Simulation summary

A Hf atom (in C12H15HfO; bonded to O and 10 C, and to O of the surface) of the adsorbed product of the step O-Hf(MeCp)2(OMe)* + H2O → O-Hf(MeCp)2(OH)* + MeOH (earlier: Hf(MeCp)2Me(OMe) binds at O-H and loses Me as CH4) on hydroxyl-covered monoclinic HfO2(-111) with OH densities of 2.3 nm⁻² (terminal) and 2.3 nm⁻² (bridging) (coverage 0.76 per nm²) was studied in PBEsol ΔSCF on r²SCAN+rVV10 geometries (remark: not checked against measurements; the product may have lower forms; less sure for a transition metal in a compound), where its core-level Hf 4f7/2 binding-energy shift (relative to Hf bonded to O and 11 C in gaseous Hf(MeCp)2Me(OMe)) equals 0.39 eV.